Task: estimate the PBEsol result for Ir6Rh6TiAl3 (space group Fmm2).
Answer: DOS within ~0.4 eV of E_F 0.889 states/eV per atom, isotropic shear modulus μ (Hill approximation) 118.9 GPa, VRH Young's modulus 312.2 GPa, highest Gamma-point phonon wavenumber of the calculated cell 297.3 cm⁻¹, E_mix (ref. Ir₃Rh₃Al₂ and Ir₃Rh₃Ti₂, both Pmmm) -9.547 meV per atom and Poisson's ratio (Voigt–Reuss–Hill average) 0.313

Q: What does LDA give for a Ge_Te center (next to 1 Ti and 2 Zr) in ZrTiTe₄ (space group P2/m) (1 in 16)?
A: The DOS within ~0.4 eV of E_F is 0.470 states/eV per atom.

Q: What does HSEsol give for CuPd₆AuSn₄ (space group P3̄m1)?
A: The DOS within ~0.4 eV of E_F is 0.262 states/eV per atom.

Task: estimate the PBEsol result for Sr4Ni4Sn7Si (space group Cm).
Answer: DOS within ~0.4 eV of E_F 0.496 states/eV per atom and E_mix (ref. SrNiSi₂ and SrNiSn₂, both Cmcm) 18.07 meV per atom

Task: estimate the PBEsol result for an Y_La center (12-fold site) in La₅Cu₂Bi (space group I4/mcm) (1 in 20) (remark: doubtful: the cells may differ in a second way, such as a distortion that only some of them made, so their differences needn't come from the stated change).
Answer: DOS within ~0.4 eV of E_F 1.187 states/eV per atom

Q: What does r2SCAN give for a Ga_Zn center in BaLaAu₂Zn₂ (space group P3̄m1) (12.5% Ga)?
A: The DOS within ~0.4 eV of E_F is 0.693 states/eV per atom.

Task: estimate the WC result for Fe3Co2Ni3 (space group P4mm).
Answer: DOS within ~0.4 eV of E_F 1.065 states/eV per atom, spin polarization P close to the Fermi level -51.24 % and maximum spin magnetic moment on a single atom 2.564 μB

Task: estimate the SOGGA11 result for Y₂RuAgC (space group P4/mmm).
Answer: DOS within ~0.4 eV of E_F 0.458 states/eV per atom